Calculated properties

With r2SCAN, we obtain for Sc3MoN4 [I-43m, No. 217] a piezoelectric coefficient e33 along the direction of its maximum of 0.00 C/m², a maximum longitudinal piezoelectric strain coefficient of 0.0 pC/N, a maximum piezoelectric voltage constant g33 of 0.0 mV m/N, a largest shear piezoelectric strain constant of 0.0 pC/N, a dh of 0.0 pC/N and a max. k_t² of 0.0 %.